DFT results

crystal	space group	case	method	calculated minimum direct band gap [eV]
tetragonal MgZnCuInS4	I-4	under +6.75% shear between [001] and [110]	revPBE0	2.863
orthorhombic AuAlSSe	I2_12_12_1	-	HSE	1.655